DFT results

r2SCAN predicts that cerium-doped α-Ga$_2$O$_3$ (R-3c), 6.25% Ga-site substitution, 2.6×10²¹ cm⁻³ (periodically doped with neutral impurities, r2SCAN cell parameters from before doping, excluding SOC) (remark: not checked against measurements; dopant states pin the Fermi level, so the carrier count is an estimate) has a mean energy of the minority-spin Ce f level in the conduction band (above the valence band edge) of 6.25 eV, a bottom of the minority-spin Ce f level in the conduction band (above the valence band edge) of 5.84 eV, a top of the minority-spin Ce f level in the conduction band (above the valence band edge) of 7.26 eV, a filling of the minority-spin Ce f level in the conduction band of 0.0 % and a share on Ce of the minority-spin Ce f level in the conduction band of 88 %.